DFT results

According to r2SCAN, amorphous 4:1:1 indium-gallium-zinc oxide (without defects) (remark: such values missed their lab check; a learned potential made the glass) has a highest average absolute ⁶⁷Zn quadrupole coupling constant C_Q of 7 quenched models of 30.5 MHz, a 1σ scatter of the mean absolute C_Q = e²qQ/h of ⁶⁷Zn over 7 quenched samples of 4.1 MHz, an average magnitude of the ⁷¹Ga quadrupole coupling constant C_Q, mean of 7 quenched samples of 15.8 MHz, an average magnitude of the ⁷¹Ga quadrupole coupling constant C_Q, minimum of 7 quenched samples of 13.6 MHz, a mean size of the quadrupole coupling C_Q of ⁷¹Ga, highest of 7 quenched samples of 17.9 MHz and a 1σ scatter of the mean quadrupole coupling constant magnitude C_Q of ⁷¹Ga over 7 quenched samples of 1.6 MHz. At the r2SCAN level, the 18 Zn atoms in amorphous In-Ga-Zn oxide (In:Ga:Zn = 1:2:1) (defect-free, quenched sample 8) (remark: such values missed their lab check; a learned potential made the glass) shows an average absolute nuclear quadrupole coupling constant C_Q of ⁶⁷Zn across all sites of 26.5 MHz, an average absolute nuclear quadrupole coupling constant (C_Q) of ⁶⁷Zn for the 14 sites with 4-fold oxygen coordination of 26.1 MHz and an average absolute nuclear quadrupole coupling constant (C_Q) of ⁶⁷Zn for the 3 sites with 5-fold oxygen coordination of 19.6 MHz. According to HSE06 on r2SCAN geometries, the 42 Zn atoms in amorphous In-Ga-Zn oxide (In:Ga:Zn = 1:3:6) (defect-free, quenched sample 5) (remark: such values missed their lab check; a learned potential made the glass) has an average absolute nuclear quadrupole coupling constant C_Q of ⁶⁷Zn across all sites of 20.9 MHz, an average absolute nuclear quadrupole coupling constant (C_Q) of ⁶⁷Zn for the 32 sites with 4-fold oxygen coordination of 20.7 MHz and an average absolute nuclear quadrupole coupling constant (C_Q) of ⁶⁷Zn for the 9 sites with 5-fold oxygen coordination of 17.2 MHz. At the HSE06 on r2SCAN geometries level, the 12 Zn atoms in a-GaZnO (Ga:Zn = 5:1) (defect-free, melt-quenched sample 8) (remark: such values missed their lab check; a learned potential made the glass) shows an average absolute nuclear quadrupole coupling constant C_Q of ⁶⁷Zn across all sites of 18.3 MHz, an average absolute nuclear quadrupole coupling constant (C_Q) of ⁶⁷Zn for the 9 sites with 4-fold oxygen coordination of 19.8 MHz and an average absolute nuclear quadrupole coupling constant (C_Q) of ⁶⁷Zn for the 3 sites with 5-fold oxygen coordination of 14.0 MHz. According to r2SCAN, the 48 Zn atoms in a-GaZnO (Ga:Zn = 1:2) (defect-free, melt-quenched sample 6) (remark: such values missed their lab check; a learned potential made the glass) has an average absolute nuclear quadrupole coupling constant C_Q of ⁶⁷Zn across all sites of 22.0 MHz, an average absolute nuclear quadrupole coupling constant (C_Q) of ⁶⁷Zn for the 42 sites with 4-fold oxygen coordination of 21.2 MHz and an average absolute nuclear quadrupole coupling constant (C_Q) of ⁶⁷Zn for the 4 sites with 5-fold oxygen coordination of 17.8 MHz.